Simulation summary

Q: What does DFT (r2SCAN) give for Ir-193 Moessbauer spectrometry of Ca2IrPdAl4 in Amm2?
A: The Ir quadrupole splitting is 3.06 mm/s, the electric field gradient (EFG) V_zz at iridium nuclei is 19.8 ×10²¹ V/m² and the electric field gradient asymmetry η at the iridium nucleus is 0.10.